First-principles data

When pseudomorphic Zr on Ta(100) is calculated with GGA-PBEsol (remark: the same calculation in r2SCAN+rVV10 missed its lab check on wetting), the ΔE per atom for adding monolayer 1 from unstrained bulk metal (< 0 for wetting) is -0.81 eV, the ΔE per atom for adding monolayer 2 from unstrained bulk metal is 0.28 eV, the ΔE per atom for adding monolayer 3 from unstrained bulk metal is 0.00 eV, the surface energy change Δγ at 1 ML, with the film metal referenced to its bulk is -1.21 J/m^2, the binding energy per atom of the first monolayer relative to free atoms (positive = bound) is 7.60 eV and the energy per atom to bury the first monolayer beneath the top substrate layer is 1.43 eV.
When Ru at an interstitial site (Ru_i) in cubic strontium titanium oxide (Pm-3m, #221) is calculated with HSE (remark: a lower state may be missing; a further charge may be stable; this method missed its lab check), the most positive thermodynamically stable charge state is 4 e and the lowest stable net charge is 0.00 e.
We ran HSE06 on r2SCAN geometries on an O atom (bonded to 1 In, 2 Ga and 1 Zn; 3.26 Å from the defect) at interstitial H (charge -1; as a hydroxyl; nearest metals Ga at 2.2 Å, Ga at 2.3 Å, Ga at 2.6 Å, Zn at 2.7 Å and Ga at 2.8 Å) in a-InGaZnO4 cooled at a rate of 270 × 10¹² K/s (remark: such values missed their lab check; a learned potential made the glass; metals trap two of the electrons, and in HSE06 such forms are almost never as stable as charge +1; includes a lasting rearrangement of the glass) and found that its ¹⁷O quadrupole coupling C_Q (eQV_zz/h) is -4.06 MHz.
We ran r2SCAN+rVV10 on an unsupported (101) nanosheet comprising 5 cationic layers of t-Hf0.5Zr0.5O2 (P42/nmc) (indexed with a = 3.6 Å, b = 3.6 Å, c = 5.2 Å, alternating Hf/Zr layers, coverage of 2 H2O per 45 Å² surface cell on each side) (remark: not checked against measurements; it may have no barrier to the lower form; sensitive to the arrangement of H; only metastable) and found that its mean d(M–O_2c) on the higher-E_vac face is 2.05 Å, its mean net atomic charge from Bader analysis for oxygen bonded to 2 cations at the surface with the higher vacuum energy level is -1.31 e, its mean d(M–O_3c) on the higher-E_vac face is 2.12 Å, its mean net atomic charge from Bader analysis for oxygen bonded to 3 cations at the surface with the higher vacuum energy level is -1.32 e, its mean d(M–O_4c) on the higher-E_vac face is 2.23 Å and its mean net atomic charge from Bader analysis for oxygen bonded to 4 cations at the surface with the higher vacuum energy level is -1.35 e.
When an unsupported 8-cation-layer (101) slab cleaved from ferroelectric o-ZrO2 (Pca21) (polar axis c, in-plane lattice relaxed, with areas as cut, with 1 × (OH⁻ added on the positive face and H⁺ added on the negative face) per 37 Å² cell) is calculated with one-shot HSE06 on r2SCAN+rVV10 orbitals and geometries (remark: not checked against measurements; rough, as the bare film leaves this phase), the ΔE_rxn per pair of charges added to the faces (clean-slab reference, H2O consumed, exothermic if negative) is -2.839 eV.
We ran DD-r2SCAN on Hg on Si's site in β-Si3N4 (P63/m) (net spin 2 μB at charge 0 and 1 μB at charge -1) (remark: such values missed their lab check) and found that its Franck–Condon shift d_FC in charge state 0, from the geometry of charge state -1 is 0.63 eV, its Huang–Rhys factor S for relaxation in charge state 0 from the geometry of charge state -1 is 25, its effective phonon energy at charge 0, 0/-1 configuration coordinate is 18 meV, its Franck–Condon shift d_FC in charge state -1, from the geometry of charge state 0 is 0.77 eV, its Huang–Rhys factor S for relaxation in charge state -1 from the geometry of charge state 0 is 28 and its effective phonon energy at charge -1, 0/-1 configuration coordinate is 21 meV.
When the reaction O-H* + HfCl4 → O-HfCl3* + HCl at a full inhibitor layer of ethanol (bound by EtOH + OH* → C2H5O* + H2O; 4.7 per nm²), less one molecule per cell, on amorphous Ta2O5 with 4.7 OH per nm² (1.27 nm² cell) is calculated with optB88-vdW//r2SCAN+rVV10 (remark: not checked against measurements; one patch of a glass that a learned potential made; the slab has a lower form), the apparent barrier (transition state vs. separated reactants) is -1.01 eV, the E_TS − E_IS, with the adsorbed state as initial state (IS) is 0.27 eV, the shift of the transition-state energy by the inhibitor, inhibited less uninhibited surface, each at its best site is 0.33 eV, the ΔE_rxn (separated reactants → adsorbed products) is -1.47 eV and the overall reaction energy, separated reactants to separated products is -1.42 eV.
When 4H-SiC (P63mc) with In on 2.08% of the C sites (1.0×10²¹ cm⁻³) (periodic array of neutral dopants, site beside 4 Si (hexagonal), at the undoped r2SCAN lattice, site symmetry 3m, no spin-orbit coupling) is calculated with TASK on r2SCAN geometries (remark: not checked against measurements; another form is close in energy, and other methods may prefer it), the calculated mean energy of the lowest minority-spin In p level in the gap (above the valence band edge) is 1.41 eV, the calculated bottom of the lowest minority-spin In p level in the gap (above the valence band edge) is 1.36 eV, the calculated top of the lowest minority-spin In p level in the gap (above the valence band edge) is 1.44 eV, the filling of the lowest minority-spin In p level in the gap is 100 % and the share on In of the lowest minority-spin In p level in the gap is 31 %.